Computed values

r2SCAN+rVV10 gives InAgTe2 (P-4m2) an Ag 4d orbital occupancy per atom of 9.9, a centroid of the occupied Ag 4d PDOS (E_VBM = 0) of -3.96 eV, an In 5s orbital occupancy per atom of 1.1, a centroid of the occupied In 5s PDOS (E_VBM = 0) of -6.28 eV, an In 5p orbital occupancy per atom of 1.7 and a Te 5s orbital occupancy per atom of 1.7.
r2SCAN predicts that Ca2Au3ZnSn4 (P-4m2) has an Au 5d orbital occupancy per atom of 9.7, a centre of gravity of the occupied Au 5d states with respect to the Fermi energy of -5.10 eV, a Zn 3d orbital occupancy per atom of 10, a centre of gravity of the occupied Zn 3d states with respect to the Fermi energy of -7.59 eV, a Sn 5s orbital occupancy per atom of 1.6 and a centre of gravity of the occupied Sn 5s states with respect to the Fermi energy of -7.56 eV.
r2SCAN+rVV10 gives MoCs2O2S2 (P2_1/c) a S 3p orbital occupancy per atom of 4.8 and a centroid of the occupied S 3p PDOS (E_VBM = 0) of -1.06 eV.
r2SCAN gives Sn2Rh3 (P-3m1) a Rh 4d orbital occupancy per atom of 8.5, a centre of gravity of the occupied Rh 4d states with respect to the Fermi energy of -2.28 eV, a Sn 5s orbital occupancy per atom of 1.3, a centre of gravity of the occupied Sn 5s states with respect to the Fermi energy of -8.25 eV, a Sn 5p orbital occupancy per atom of 2.5 and a centre of gravity of the occupied Sn 5p states with respect to the Fermi energy of -3.83 eV.